Computed values

tetragonal Sn2CdMgP4 (space group I-4, No. 82) by r2SCAN → formation energy -0.30 eV/atom